Compound, Symmetry, Case, Functional, Result
NbTa₂VC₄, Pmm2, "neutral Nb_C defect (site 4 of 4), 32-atom simulation cell", DFT (PBEsol), mean density of states in a window of roughly ±0.4 eV centred on EF 0.391 states/eV per atom
ordered Hf₀.₅Ti₀.₅N, P4/mmm, "P_N defect (next to 2 Hf and 4 Ti), with 25% phosphorus", WC, mean density of states in a window of roughly ±0.4 eV centred on EF 0.489 states/eV per atom
Al₂CuIr, Cmme, "neutral V_Cu defect, 32-atom simulation cell", r²SCAN+SOC, mean density of states in a window of roughly ±0.4 eV centred on EF 0.078 states/eV per atom
Co₅FeMn₂, I4/mmm, -, DFT (PBE), mean density of states in a window of roughly ±0.4 eV centred on EF 0.935 states/eV per atom; degree of spin polarisation around EF -19.62 %; maximum site-projected spin moment 2.934 μ_B
orthorhombic nickel monosilicide, Pnma, "Sn_Si defect, 1 of 16 replaced", DFT-LDA, mean density of states in a window of roughly ±0.4 eV centred on EF 0.297 states/eV per atom
tantalum nitride, P6₃/mmc, "O_N defect, 1 of 18 replaced", LAK, mean density of states in a window of roughly ±0.4 eV centred on EF 0.066 states/eV per atom
Pt₆CoHf, P4/mmm, "Au_Co defect, 1 of 4 replaced", r2SCAN meta-GGA, mean density of states in a window of roughly ±0.4 eV centred on EF 0.651 states/eV per atom; degree of spin polarisation around EF -3.19 %; net magnetic moment of the simulation cell (spin only) 3.349 μ_B; maximum site-projected spin moment 2.430 μ_B
zirconium triselenide, P2₁/m, "La_Zr defect, with 12.5% lanthanum", r²SCAN+D3(BJ), mean density of states in a window of roughly ±0.4 eV centred on EF 0.301 states/eV per atom